First-principles data

Si(SiH3)3–Br + H3PO4 reaction in water (Si–Br cleavage, cluster model of Si following a halogen etch), 3 additional explicit water molecules, 1 M etchant, associative mechanism | r²SCAN-D4/SMD//B3LYP-D4 (remark: this method missed its lab check) | Gibbs energy barrier at 25 °C (largest rise from the reactants or any minimum reached first) 31.9 kJ/mol | log10 of the Eyring rate per bond in s⁻¹ (25 °C, 1 mol/L of etchant) 7.2
Ge–Si oxidation reaction between HO2⁻ and the GeH2F–SiH3 molecular cluster model of SiGe in aqueous solution, 1 M etchant, +3 explicit H2O, multi-step oxidation | ωB97M-V/C-PCM//B3LYP-D4 (remark: this method missed its lab check; counts from a minimum that may not be reached; ωB97M-V's barriers for Ge and SiGe are far above those from measured etch rates) | Gibbs energy barrier at 25 °C (largest rise from the reactants or any minimum reached first, even off the path) 36.4 kJ/mol | log10 of the Eyring rate per bond in s⁻¹ (25 °C, 1 mol/L of etchant) 6.4
aqueous-phase scission of the Si-C linkage by HF with H3O⁺ in the Si(OH)F2-CH3 cluster representing a low-κ organosilicate dielectric, reactants plus 3 explicit H2O, preformed etchant complex conc. 1 M, associative mechanism | PBE0-D3(BJ)/SMD//B3LYP-D4 (remark: this method missed its lab check) | Gibbs energy barrier at 25 °C (largest rise from the reactants or any minimum reached first) 149.1 kJ/mol | log10 of the Eyring rate per bond in s⁻¹ (25 °C, 1 mol/L of preassociated etchant) -13.3
cleavage of the Ti–O bond of the titanium silicate cluster model TiF3-OSi(OH)3 by OH⁻ in water, hydrolysis reaction, 3 additional explicit waters, etchant concentration 1 mol/L | LC-ωPBE-D3(BJ)/SMD//B3LYP-D4 (remark: this method missed its lab check; the metal has fewer neighbors than in many solids, so may react far more easily than its film; the metal may hold too few waters; ωB97M-V's barriers on metals are below measured ones; forms with a further bridge, which can be much lower, were left out) | Gibbs energy barrier at 25 °C (largest rise from the reactants or any minimum reached first) 19.0 kJ/mol | log10 of the Eyring rate per bond in s⁻¹ (25 °C, 1 mol/L of etchant) 9.5
hydrolysis of the Si–O bond in the SiO2 cluster model Si(OH)F2-OSiH3 by H2O in aqueous solution, associative pathway in pure water, 2 extra explicit H2O | r²SCAN-D4/SMD//B3LYP-D4 (remark: this method missed its lab check) | Gibbs energy barrier at 25 °C (largest rise from the reactants or any minimum reached first) 49.3 kJ/mol | log10 of the Eyring rate per bond in s⁻¹ (25 °C, in pure water) 4.2
Si-N bond breaking by acid hydrolysis (H3O⁺ in water, Si3N4 cluster model SiF3-N(SiH3)2), 4 additional explicit water molecules, 1 M etchant, associative mechanism | ωB97M-V/C-PCM//B3LYP-D4 (remark: this method missed its lab check; probably too high, as the hydronium must stay beside the bond; ωB97M-V's Si-N barriers are far below those from measured etch rates) | Gibbs energy barrier at 25 °C (largest rise from the reactants or any minimum reached first) 63.1 kJ/mol | log10 of the Eyring rate per bond in s⁻¹ (25 °C, 1 mol/L of etchant) 1.7
aqueous-phase scission of the silicon–oxygen bond in Si(OH)2F-OSiH3 (a molecular model for SiO2) by the HF2⁻ ion, with 2 extra explicit water molecules and 1 M etchant, via an associative route other than the lowest route identified | ωB97M-V/C-PCM//B3LYP-D4 (remark: this method missed its lab check) | Gibbs energy barrier at 25 °C (largest rise from the reactants or any minimum reached first) 36.4 kJ/mol
Si-N bond breaking by acid hydrolysis (H3O⁺ in water, Si3N4 cluster model Si(NH2)2(OH)-NHSiH3), extra explicit H2O: 4, etchant: 1 M, path: second alternative to the lowest found, mechanism: associative | ωB97M-V/SMD//B3LYP-D4 (remark: this method missed its lab check; ωB97M-V's Si-N barriers are far below those from measured etch rates) | Gibbs energy barrier at 25 °C (largest rise from the reactants or any minimum reached first) 72.3 kJ/mol
oxidative attack of H2O2 on the Si–Si bond of SiH(SiH3)2–SiH3 (a cluster representing silicon) in water, oxidation in a single concerted step, etchant 1 M, no additional explicit water | r²SCAN-D4/SMD//B3LYP-D4 (remark: this method missed its lab check; another saddle is lower in this method) | Gibbs energy barrier at 25 °C (largest rise from the reactants or any minimum reached first) 153.3 kJ/mol | log10 of the Eyring rate per bond in s⁻¹ (25 °C, 1 mol/L of etchant) -14.1
hydrolysis of the Ge–O bond in the GeO2 cluster model Ge(OGeH3)2(OH)-OGeH3 by H2O in aqueous solution, associative pathway in pure water, 3 extra explicit H2O | ωB97M-V/C-PCM//B3LYP-D4 (remark: this method missed its lab check) | Gibbs energy barrier at 25 °C (largest rise from the reactants or any minimum reached first) 60.4 kJ/mol | log10 of the Eyring rate per bond in s⁻¹ (25 °C, in pure water) 2.2
Si-Ge bond oxidation in SiGe (modeled as a Si(OH)3-Ge(SiH3)3 cluster) by peracetic acid (PAA) in aqueous solution, 1 M etchant, +3 explicit H2O, multi-step oxidation | ωB97M-V/SMD//B3LYP-D4 (remark: this method missed its lab check; ωB97M-V's barriers for Ge and SiGe are far above those from measured etch rates) | Gibbs energy barrier at 25 °C (largest rise from the reactants or any minimum reached first) 74.1 kJ/mol | log10 of the Eyring rate per bond in s⁻¹ (25 °C, 1 mol/L of etchant) -0.2 | log10 of the second-order Eyring rate constant per bond in L mol⁻¹ s⁻¹ (25 °C, dilute limit) -0.2
hydrolysis of the Ge–Si bond in the SiGe cluster model GeH2(SiH3)-SiH3 by H2O in aqueous solution, pure water, 2 explicit water molecules added, direct reaction, no adduct formed | ωB97M-V/SMD//B3LYP-D4 (remark: this method missed its lab check; ωB97M-V's barriers for Ge and SiGe are far above those from measured etch rates) | Gibbs energy barrier at 25 °C (largest rise from the reactants or any minimum reached first) 209.7 kJ/mol | log10 of the Eyring rate per bond in s⁻¹ (25 °C, in pure water) -23.9
reaction of aqueous H2F3⁻ with the arsenic-doped oxide model cluster Si(OH)3-OAs(OH)2 that breaks the Si–O bond, 3 additional explicit water molecules, 1 M etchant, associative mechanism | r²SCAN-D4/SMD//B3LYP-D4 (remark: this method missed its lab check) | Gibbs energy barrier at 25 °C (largest rise from the reactants or any minimum reached first) 49.0 kJ/mol | log10 of the Eyring rate per bond in s⁻¹ (25 °C, 1 mol/L of etchant) 4.2
the aqueous oxidation of the Si-C bond of Si(OH)2F-CH3 (a cluster model of a low-k organosilicate) by H2O2 with F⁻, 3 further explicit waters, etchant at 1 mol/L, its parts already together, multistep oxidation | LC-ωPBE-D3(BJ)/SMD//B3LYP-D4 (remark: this method missed its lab check) | Gibbs energy barrier at 25 °C (largest rise from the reactants or any minimum reached first) 169.1 kJ/mol | log10 of the Eyring rate per bond in s⁻¹ (25 °C, 1 mol/L of preassociated etchant) -16.8
the aqueous cleavage of the Si-O bond of Si(OH)3-OH by F⁻, 4 further explicit waters, etchant at 1 mol/L, an alternative to the lowest path found, associative path | ωB97M-V/SMD//B3LYP-D4 (remark: this method missed its lab check) | Gibbs energy barrier at 25 °C (largest rise from the reactants or any minimum reached first) 73.9 kJ/mol
aqueous cleavage of the In-O bond of In(OH)2(H2O)-OZn(OH)(H2O)2 (a cluster model of an oxide of In, Ga, Zn or Sn, such as IGZO or ITO) by HCl, pathway with the new ligand coordinating to the metal first, 3 additional explicit waters, preformed etchant complex at 1 mol/L | PBE0-D3(BJ)/SMD//B3LYP-D4 (remark: this method missed its lab check; the metal has fewer neighbors than in many solids, so may react far more easily than its film; the metal may hold too few waters; ωB97M-V's barriers on metals are below measured ones; forms with a further bridge, which can be much lower, were left out) | Gibbs energy barrier at 25 °C (largest rise from the reactants or any minimum reached first) 35.6 kJ/mol | log10 of the Eyring rate per bond in s⁻¹ (25 °C, 1 mol/L of preassociated etchant) 6.6